Simulation summary

WGeO4 in Pnna, +1% biaxial strain in the (010) plane, other dimensions held; PET-OMAD-S (machine-learned potential); energy difference ΔE with respect to the unstrained lattice 1.668 meV/atom; direction-averaged in-plane stress σ_ip (positive for tension) 1.948 GPa